Calculated properties

Formula  Symmetry  Method  ΔH_f [eV per atom]
mercury hafnium fluoride Hg2HfF8  Cc  HSE06  -2.58
barium chromium vanadium fluoride BaCrVF7  C2  r2SCAN  -3.46